Simulation summary

We ran DFT-r2SCAN on Ti₃CoIr₂ [Cmmm, no. 65] and found that its bandgap calculated with spin–orbit coupling (SOC) is 0.00 eV.